DFT results

amorphous InGaZnO₄ with a surface OH density of 6.9 nm⁻², surface Zn atom (bonded to 4 O; 2.5 Å below the adsorbate-free surface's top heavy atom) beside the adsorbed product of the step O-AlMe2* + H2O → O-AlMe(OH)* + CH4 (earlier: AlMe3 monomer binds at O-H and loses Me as CH4), surface coverage 0.86 nm⁻²
functional: r2SCAN+rVV10
remark: one small patch, and a learned potential made the glass; the surface is metastable, as it has a lower form; the product may have lower forms
shortest bond length Zn-O: 1.88 Å
longest bond length Zn-O: 2.04 Å

hydroxylated wurtzite ZnO(0001), with 5.6 bridging OH per nm², surface Zn atom (bonded to 3 O, and to Cl of the adsorbate; 1.1 Å below the adsorbate-free surface's top heavy atom; one of 2 alike) beside the adsorbed product of the step O-H* + ZrCl4 → O-ZrCl3* + HCl, coverage 0.92 per nm²
functional: r2SCAN+rVV10
remark: the slab has an unscreened polarization field; the product may have lower forms
shortest bond length Zn-O: 1.98 Å
longest bond length Zn-O: 2.07 Å
bond length Zn-Cl (to the adsorbate): 2.46 Å